An H atom (of a hydroxyl; nearest O at 0.969 and 2.25 Å; its O has In at 2.18 Å (which has 3 O), In at 2.38 Å (6 O), In at 2.42 Å (5 O)) at interstitial H (charge -1; as a hydroxyl; nearest metals Ga at 2.6 Å, In at 2.7 Å, In at 2.7 Å, In at 2.9 Å and Zn at 3.0 Å) in underdense amorphous InGaZnO4 of density 5.24 g/cm³ was studied in HSE06 on r²SCAN geometries (remark: such values missed their lab check, which had only other elements; a learned potential made the glass; metals trap two of the electrons, and in HSE06 such forms are almost never as stable as charge +1; includes a lasting rearrangement of the glass), where its nuclear quadrupole coupling constant C_Q of ²H equals 0.291 MHz and its quadrupolar asymmetry equals 0.04.